| formula | system | theory | remark | result |
|---|---|---|---|---|
| SiO$_{2}$ glass with six Si atoms per OH group (represented by Si$_{36}$O$_{75}$H$_{6}$) | reaction Si-OH + HCl → Si-Cl + H2O of one molecule with one Si-OH bond, at one 1.62 Å bond picked for a low transition state, with the attacked Si bonded to 4 O, and the leaving O to 1 H and 1 Si at an angle of 118° to the bond, with the molecule beside it, before it reacts | r²SCAN+rVV10 | the glass is a bond-switching model | net Bader charge of the silicon atom under attack 3.25 e; net atomic charge of the leaving O from Bader analysis -1.47 e; net Bader charge on the reacting molecule's Cl -0.38 e; net Bader charge on the transferring H 0.37 e |
| hydrogenated amorphous SiCN with 39 atomic percent hydrogen (simulated as Si$_{36}$N$_{22}$C$_{28}$H$_{54}$) | reaction Si-H + HCl → Si-Cl + H2 of one molecule with one Si-H bond, at one 1.49 Å bond picked for a low transition state, with the attacked Si bonded to 1 H, 1 N and 2 C, and the leaving H to 1 Si, in the product | r²SCAN+rVV10 | the glass is a bond-switching model | net Bader charge of the silicon atom under attack 2.88 e; net Bader charge on the reacting molecule's Cl -0.78 e |
| amorphous HfSiO$_{4}$ network | reaction Si-O + H2 → Si-H + H-O of one molecule with one Si-O bond, at one 1.65 Å bond picked as typical, with the attacked Si bonded to 4 O, and the leaving O to 1 Si and 2 Hf at angles of 95° and 127° to the bond, with the molecule beside it, before it reacts | r²SCAN+rVV10 | a learned potential made the glass | net Bader charge of the silicon atom under attack 3.23 e; net atomic charge of the leaving O from Bader analysis -1.51 e; partial charge (Bader) on the attacking H of the molecule -0.02 e; net Bader charge on the transferring H 0.02 e |
| Si$_{30}$B$_{8}$O$_{72}$ glass (a borosilicate with cation ratio B:Si = 4:15) | reaction Si-O + H2O → Si-OH + H-O of one molecule with one Si-O bond, single representative site in the absence of the molecule, bond length 1.63 Å, bond angle 124° at O, nearest neighbors 4 O for the attacked Si and 2 Si for the leaving O | r²SCAN+rVV10 | the glass is a bond-switching model | net Bader charge of the silicon atom under attack 3.25 e; net atomic charge of the leaving O from Bader analysis -1.63 e |
| amorphous SiO_x network with stoichiometry x = 1.75 (represented by Si$_{40}$O$_{70}$) | reaction Si-Si + HF → Si-F + H-Si of one molecule with one Si-Si bond, at one 2.38 Å bond picked as typical, with the attacked Si bonded to 3 O and 1 Si, and the leaving Si to 3 O and 1 Si at angles of 109°, 110° and 117° to the bond, before the molecule comes | r²SCAN+rVV10 | the glass is a bond-switching model | net Bader charge of the silicon atom under attack 2.52 e; net atomic charge of the leaving Si from Bader analysis 2.40 e |
| hydrogenated amorphous silicon carbide (SiC:H) with 42% H (modelled as Si40C44H60) | reaction Si-Si + NH3 → Si-NH2 + H-Si of one molecule with one Si-Si bond, at one 2.47 Å bond picked for a low transition state, with the attacked Si bonded to 3 C and 1 Si, and the leaving Si to 3 C and 1 Si at angles of 101°, 110° and 119° to the bond, before the molecule comes | r²SCAN+rVV10 | the glass is a bond-switching model | net Bader charge of the silicon atom under attack 2.02 e; net atomic charge of the leaving Si from Bader analysis 1.96 e |
| amorphous organosilicate dielectric (SiCOH) averaging 0.33 methyl groups per silicon atom (simulated as Si$_{30}$C$_{10}$O$_{55}$H$_{30}$) | reaction Si-CH3 + H2 → Si-H + CH4 of one molecule with one Si-CH3 bond, product state for one representative 1.84 Å Si–C bond, attacked Si initially coordinated by 3 O and 1 C, leaving C by 3 H and 1 Si at 111°, 111° and 111° to that bond | r²SCAN+rVV10 | the glass is a bond-switching model | net Bader charge of the silicon atom under attack 3.13 e; partial charge (Bader) on the attacking H of the molecule -0.67 e |
| silicon-rich amorphous SiN:H containing 13 at.% hydrogen (modeled as Si$_{52}$N$_{56}$H$_{16}$) | reaction Si-N + H2O → Si-OH + H-N of one molecule with one Si-N bond, at one 1.78 Å bond picked for a low transition state, with the attacked Si bonded to 3 N and 1 Si, and the leaving N to 3 Si at angles of 103° and 113° to the bond, with the molecule beside it, before it reacts | r²SCAN+rVV10 | the glass is a bond-switching model | net Bader charge of the silicon atom under attack 2.78 e; net atomic charge of the leaving N from Bader analysis -2.28 e; net Bader charge on the reacting molecule's O -1.31 e; net Bader charge on the transferring H 0.64 e |
| amorphous hydrogenated silicon nitride (SiN:H) with 20 atomic percent hydrogen (simulation cell Si$_{44}$N$_{62}$H$_{26}$) | reaction Si-N + NH3 → Si-NH2 + H-N of one molecule with one Si-N bond, at one 1.79 Å bond picked for a low transition state and for a low product, with the attacked Si bonded to 1 H and 3 N, and the leaving N to 1 H and 2 Si at angles of 109° and 136° to the bond, at the transition state | r²SCAN+rVV10 | the glass is a bond-switching model | net Bader charge of the silicon atom under attack 3.01 e; net atomic charge of the leaving N from Bader analysis -1.81 e; net Bader charge on the reacting molecule's N -1.51 e; net Bader charge on the transferring H 0.52 e |
| amorphous Si2N2O | reaction Si-O + NH3 → Si-NH2 + H-O of one molecule with one Si-O bond, at one 1.67 Å bond picked for a low product, with the attacked Si bonded to 2 O and 2 N, and the leaving O to 2 Si at an angle of 89° to the bond, with the molecule beside it, before it reacts | r²SCAN+rVV10 | a learned potential made the glass | net Bader charge of the silicon atom under attack 3.16 e; net atomic charge of the leaving O from Bader analysis -1.63 e; net Bader charge on the reacting molecule's N -1.45 e; net Bader charge on the transferring H 0.47 e |
| amorphous Zn2SiO4 | reaction Si-O + HF → Si-F + H-O of one molecule with one Si-O bond, at one 1.63 Å bond picked as typical, with the attacked Si bonded to 4 O, and the leaving O to 1 Si and 2 Zn at angles of 122° and 129° to the bond, at the transition state | r²SCAN+rVV10 | a learned potential made the glass; other bonds change too; a higher saddle may lie on the way | net Bader charge of the silicon atom under attack 3.23 e; net atomic charge of the leaving O from Bader analysis -1.35 e; net Bader charge on the reacting molecule's F -0.87 e; net Bader charge on the transferring H 0.61 e |
| porous OSG (SiCOH) with CH3/Si = 2/3 (Si$_{27}$C$_{18}$O$_{45}$H$_{54}$ cell) | reaction Si-O + HF → Si-F + H-O of one molecule with one Si-O bond, at one 1.62 Å bond picked as typical, with the attacked Si bonded to 3 O and 1 C, and the leaving O to 2 Si at an angle of 139° to the bond, before the molecule comes | r²SCAN+rVV10 | the glass is a bond-switching model | net Bader charge of the silicon atom under attack 3.16 e; net atomic charge of the leaving O from Bader analysis -1.64 e |
| amorphous Si$_{40}$O$_{40}$N$_{18}$C$_{10}$H$_{14}$ cell representing SiOCN with 11 at.% H | reaction Si-N + H2 → Si-H + H-N of one molecule with one Si-N bond, at one 1.71 Å bond picked as typical, with the attacked Si bonded to 1 O and 3 N, and the leaving N to 3 Si at angles of 117° and 135° to the bond, at the transition state | r²SCAN+rVV10 | the glass is a bond-switching model; the attacked bond doesn't fully break; a higher saddle may lie on the way | net Bader charge of the silicon atom under attack 3.12 e; net atomic charge of the leaving N from Bader analysis -2.15 e; partial charge (Bader) on the attacking H of the molecule -0.60 e; net Bader charge on the transferring H 0.40 e |
| Si$_{32}$P$_{4}$O$_{74}$ supercell representing PSG with Si/P = 8 | reaction Si-O + H2O → Si-OH + H-O of one molecule with one Si-O bond, at the top of the barrier, for one 1.62 Å bond picked for a low TS, first shell of attacked Si: 4 O, of leaving O: 2 Si, angle at that O: 132° | r²SCAN+rVV10 | the glass is a bond-switching model | net Bader charge of the silicon atom under attack 3.26 e; net atomic charge of the leaving O from Bader analysis -1.54 e; net Bader charge on the reacting molecule's O -1.44 e; net Bader charge on the transferring H 0.67 e |
| amorphous SiO$_{2}$ network | reaction Si-O + HCl → Si-Cl + H-O of one molecule with one Si-O bond, at one 1.63 Å bond picked for a low product, with the attacked Si bonded to 4 O, and the leaving O to 2 Si at an angle of 143° to the bond, at the transition state | r²SCAN+rVV10 | a learned potential made the glass | net Bader charge of the silicon atom under attack 3.20 e; net atomic charge of the leaving O from Bader analysis -1.54 e; net Bader charge on the reacting molecule's Cl -0.64 e; net Bader charge on the transferring H 0.59 e |
| amorphous Hf$_{2}$Si$_{2}$O$_{5}$N$_{2}$ network | reaction Si-N + NH3 → Si-NH2 + H-N of one molecule with one Si-N bond, at one 1.72 Å bond picked as typical, with the attacked Si bonded to 2 O and 2 N, and the leaving N to 3 Si at angles of 109° and 128° to the bond, with the molecule beside it, before it reacts | r²SCAN+rVV10 | a learned potential made the glass | net Bader charge of the silicon atom under attack 3.15 e; net atomic charge of the leaving N from Bader analysis -2.30 e; net Bader charge on the reacting molecule's N -1.44 e; net Bader charge on the transferring H 0.48 e |
| fluorosilicate glass (SiOF) with 7 atomic percent fluorine (model composition Si$_{36}$F$_{8}$O$_{68}$) | reaction Si-F + NH3 → Si-NH2 + HF of one molecule with one Si-F bond, at one 1.58 Å bond picked for a low product, with the attacked Si bonded to 1 F and 3 O, and the leaving F to 1 Si, in the product | r²SCAN+rVV10 | the glass is a bond-switching model | net Bader charge of the silicon atom under attack 3.23 e; net Bader charge on the reacting molecule's N -1.66 e |
| hydrogenated amorphous silicon, with 10% H (modelled as H12Si108) | reaction Si-Si + HF → Si-F + H-Si of one molecule with one Si-Si bond, at one 2.43 Å bond picked for a low product, with the attacked Si bonded to 4 Si, and the leaving Si to 4 Si at angles of 62°, 91° and 119° to the bond, with the molecule beside it, before it reacts | r²SCAN+rVV10 | a learned potential made the glass | net Bader charge of the silicon atom under attack -0.21 e; net atomic charge of the leaving Si from Bader analysis -0.11 e; net Bader charge on the reacting molecule's F -0.80 e; net Bader charge on the transferring H 0.59 e |
| amorphous CaMgSi$_{2}$O$_{6}$ network | reaction Si-O + H2O → Si-OH + H-O of one molecule with one Si-O bond, at one 1.91 Å bond picked for a low product, with the attacked Si bonded to 5 O, and the leaving O to 2 Si and 1 Mg at angles of 93° and 138° to the bond, with the molecule beside it, before it reacts | r²SCAN+rVV10 | a learned potential made the glass; other bonds change too | net Bader charge of the silicon atom under attack 3.25 e; net atomic charge of the leaving O from Bader analysis -1.64 e; net Bader charge on the reacting molecule's O -1.41 e; net Bader charge on the transferring H 0.67 e |
| hydrogenated amorphous silicon carbonitride (SiCN:H) with 21% H (modelled as Si46N32C26H28) | reaction Si-C + H2O → Si-OH + H-C of one molecule with one Si-C bond, at one 1.9 Å bond picked as typical, with the attacked Si bonded to 2 N and 2 C, and the leaving C to 2 H and 2 Si at angles of 107°, 110° and 112° to the bond, in the product | r²SCAN+rVV10 | the glass is a bond-switching model | net Bader charge of the silicon atom under attack 3.06 e; net atomic charge of the leaving C from Bader analysis -0.72 e; net Bader charge on the reacting molecule's O -1.50 e; net Bader charge on the transferring H 0.01 e |
| organosilicate glass (SiCOH) with 25% of its bridges as Si-CH$_{2}$-Si (Si$_{32}$C$_{16}$O$_{48}$H$_{32}$ model) | reaction Si-O + HCl → Si-Cl + H-O of one molecule with one Si-O bond, product state for one representative 1.62 Å bond, attacked Si coordinated to 3 O and 1 C, leaving O coordinated to 2 Si at 142° to that bond | r²SCAN+rVV10 | the glass is a bond-switching model; the attacked bond doesn't fully break | net Bader charge of the silicon atom under attack 3.10 e; net atomic charge of the leaving O from Bader analysis -1.56 e; net Bader charge on the reacting molecule's Cl -0.76 e; net Bader charge on the transferring H 0.69 e |
| amorphous Si$_{4}$O$_{5}$N$_{2}$ network | reaction Si-O + HF → Si-F + H-O of one molecule with one Si-O bond, TS structure, for one Si–O bond (1.64 Å, Si–O–Si angle 125°) chosen for a low-lying TS, with 3 O and 1 N around the attacked Si and 2 Si around the leaving O | r²SCAN+rVV10 | a learned potential made the glass; the attacked bond doesn't fully break | net Bader charge of the silicon atom under attack 3.23 e; net atomic charge of the leaving O from Bader analysis -1.57 e; net Bader charge on the reacting molecule's F -0.81 e; net Bader charge on the transferring H 0.71 e |